DFT (r2SCAN) gives hexagonal barium platinum silicide (BaPt₃Si₂) (P6/mmm, #191) (using the BaPt₃Ge₂ cell parameters) a Drude plasma energy ħω_p averaged over directions of 5.415 eV, a bare in-plane plasma frequency ω_p,ab of 4.159 eV, a Drude plasma frequency for light polarized along c of 7.305 eV, a directionally averaged resistivity–mean free path product of 13.29 10⁻¹⁶ Ω m², a basal-plane resistivity scaling figure of merit (ρ_0λ) of 18.43 10⁻¹⁶ Ω m² and a product of resistivity and electron mean free path along the c direction of 8.532 10⁻¹⁶ Ω m².

DFT-PBEsol gives tetragonal ordered W₀.₅Mo₀.₅Si₂ (P4/mmm, #123) a cell volume per atom of 13 Å3/atom.

PBEsol+SOC gives tetragonal Ti-Ru-Pd compound Ti₃RuPd₄ (P4/mmm, #123) a D(E) averaged from about 0.2 eV below to about 0.2 eV above E_F of 0.566 states/eV per atom.

hybrid DFT (HSE06) predicts that rhombohedral ordered Hg₀.₂Cd₀.₈S₀.₄Te₀.₆ (R3m, #160) has a computed band gap of 0.5 eV.

mBJ gives rhombohedral calcium platinum selenide (Ca₂PtSe) (R3̄m, #166) an effective mass of electrons of 0.25 m_0.

hybrid DFT (HSE06) gives trigonal SbBP₂ (P3m1, #156) a computed band gap of 0.0 eV.

DFT (r2SCAN) predicts that AuBS2 (I-42d) has a ρ_calc of 7.048 g/cm³, an average nearest-neighbor distance of 2.092 Å, a unit cell dimension a of 5.351 Å, a lattice parameter c of 8.950 Å and an Au-site bond length averaged over the 4 nearest neighbours of 2.498 Å.

hybrid DFT (HSE06) gives tetragonal ordered AlP₀.₅As₀.₂₅Sb₀.₂₅ (I4̄, #82) a heat of formation of -0.6 eV per atom.

SevenNet-0 (machine-learned potential) predicts that tetragonal lithium zinc lead oxide (Li₂ZnPbO₄) (I4̄2m, #121) has a heat of formation of -1.5 eV per atom.

DFT (LDA) gives tetragonal indium gallium antimonide (In₅GaSb₆) (P4̄m2, #115) a heat of formation of -0.1 eV per atom.

SevenNet-0 (machine-learned potential) predicts that orthorhombic Ni-Cu-In compound NiCuIn (Imma, #74) has a cell volume per atom of 17 Å3/atom.

DFT (r2SCAN) predicts that tetragonal rubidium sodium cadmium selenide (RbNaCdSe₂) (I4̄m2, #119) has a heat of formation of -1.1 eV per atom.

PET-MAD-S 1.6+D3(BJ) (machine-learned potential) predicts that rhombohedral Lu₃Se₂SF₃ (R32, #155) has a lowest Γ-point phonon frequency excluding acoustic modes (imaginary reported as negative) of 79.13 cm-1.

hybrid DFT (HSE06) gives tetragonal Na₄OBr₂ (I4/mmm, #139) a computed direct gap E_g,dir of 3.414 eV.

DFT (LDA) gives AsSeCl (P3m1) (+1.5% biaxial strain in the (0001) plane) a lowest Γ-point phonon frequency excluding acoustic modes (imaginary reported as negative) of 113.8 cm-1.

DFT (r2SCAN) gives Al5PSb4 (Imm2) a ρ_calc of 3.953 g/cm³, an average nearest-neighbor distance of 2.556 Å, a unit cell dimension a of 4.267 Å, a cell length b of 21.37 Å, a lattice parameter c of 6.017 Å and an Al-site bond length averaged over the 4 nearest neighbours of 2.616 Å.